DFT results

compound & space group & method & result \\
\hline
CaTa2B6 & P6/mmm & DFT (PBE) & density 8.62 g/cc; energy of cohesion 6.79 eV atom⁻¹; density of states at the Fermi energy 0.27 per eV per atom \\
cubic CeMgAg$_2$ & Fm$\bar{3}$m & DFT (PBE) & density 6.87 g/cc; formation energy ΔE$_{cp}$ relative to the most competing phases 12 meV/atom; energy of cohesion 2.92 eV atom⁻¹; density of states at the Fermi energy 2.22 per eV per atom \\